DFT results

When ordered ScSe$_{0.2}$S$_{0.8}$(011) (Immm) (half a plane of Se termination above Sc) is calculated with r2SCAN, the surface energy γ is 0.75 J m-2.
We ran DD-RSH-CAM on a vacant tellurium site (VTe) in AgInTeSe (I2$_1$2$_1$2$_1$) and found that its transition level (2+/0) above E$_v$ is 0.41 eV and its transition level (2+/0) below E$_c$ is 0.85 eV.
When the (11-1) surface of FeO (C2/c) (ending in O over 2 Fe, from the bulk band edges) is calculated with HSE06, the electron affinity is 3.69 eV.
When Si on Sn's site in rutile SnO2 (P42/mnm) is calculated with HSE06 (remark: shallow levels aren't counted), the maximum stable defect charge q is 1 e and the most negative stable charge state is 0 e.